According to DFT-r2SCAN, TiInSrO4 (I4mm) (under 5 GPa pressure) has a lattice constant a of 3.803 Å, a lattice constant c of 12.51 Å, a density of 5.769 g/cm³, a mean distance to the nearest neighbour of 2.058 Å and a mean distance from the Ti site to its 6 nearest neighbours of 1.951 Å. According to DFT-PBEsol, HfTi2N3 (C2/m) has a lattice constant a of 13.30 Å, a lattice constant b of 3.058 Å, a lattice constant c of 6.092 Å, a density of 8.702 g/cm³, a mean distance to the nearest neighbour of 2.111 Å and a β of the conventional cell of 103.0 °.